First-principles data

1. Zr2PtSi2 (space group C2/m): r²SCAN net magnetic moment μ 0.00 μB per atom
2. TlLaSe2 (space group R-3m): r²SCAN net magnetic moment μ 0.00 μB per atom
3. La4NCl5 (space group C2/m): vdW-DF3-opt2 net magnetic moment μ 0.00 μB per atom
4. Y3CBi (space group Cmmm): r2SCAN+rVV10 net magnetic moment μ 0.00 μB per atom